Computed values

We ran r2SCAN meta-GGA on C on O's site next to interstitial Cu in alpha-Al2O3 [R-3c] (remark: C_O–Cu_i(+4) may not be converged; the host may rearrange around C_O–Cu_i(+3); a level of C_O–Cu_i may be missing) and found that its (4+/3+) CTL above the VBM is 1.43 eV.

When a complex of nitrogen substituting for oxygen and titanium substituting for hafnium in baddeleyite-type HfO2 is calculated with HSE06 hybrid DFT, the (2-/3-) CTL above the VBM is 5.60 eV and the (2-/3-) CTL below the CBM is 0.08 eV.

We ran DD-RSH-CAM on nickel substituting for tin in F4 Sn1 [I4/mmm] and found that its (0/-) CTL above the VBM is 4.10 eV, its (0/-) CTL below the CBM is 5.43 eV, its (-/2-) CTL above the VBM is 6.08 eV and its (-/2-) CTL below the CBM is 3.45 eV.

When a cadmium-site vacancy in wurtzite CdS [P63mc] is calculated with HSE06 hybrid DFT, the (4+/2+) CTL above the VBM is 0.07 eV, the (4+/2+) CTL below the CBM is 2.16 eV, the (2+/0) CTL above the VBM is 0.79 eV, the (2+/0) CTL below the CBM is 1.44 eV, the (0/2-) CTL above the VBM is 1.07 eV and the (0/2-) CTL below the CBM is 1.16 eV.

We ran DD-RSH-CAM on Te vacancy in CdZn4Te4Se [Imm2] (site 4d at 0 0.1 0.28) and found that its (2+/0) CTL above the VBM is 1.00 eV, its (2+/0) CTL below the CBM is 1.49 eV, its (0/2-) CTL above the VBM is 1.95 eV and its (0/2-) CTL below the CBM is 0.53 eV.

When an oxygen-site vacancy in pyrophyllite dehydroxylate (Al2Si4O11) (site 1a at 0 0 0) is calculated with DD-RSH-CAM, the (2+/+) CTL above the VBM is 4.17 eV, the (2+/+) CTL below the CBM is 4.97 eV, the (+/0) CTL above the VBM is 4.31 eV, the (+/0) CTL below the CBM is 4.82 eV, the (0/-) CTL above the VBM is 8.40 eV and the (0/-) CTL below the CBM is 0.73 eV.

We ran DD-RSH-CAM on an oxygen-site vacancy in monoclinic AlNbO4 (site 4i at 0.37 0 0.81) and found that its (2+/+) CTL above the VBM is 4.03 eV, its (2+/+) CTL below the CBM is 2.20 eV, its (+/0) CTL above the VBM is 6.10 eV and its (+/0) CTL below the CBM is 0.13 eV.

We ran r2SCAN with HSE06 band edges on terbium substituting for cadmium in ordered Cu2Cd0.5Zn0.5SnS4 [P-42m] (remark: 4f levels left out) and found that its (+/0) CTL above the VBM is 1.12 eV and its (+/0) CTL below the CBM is 0.01 eV.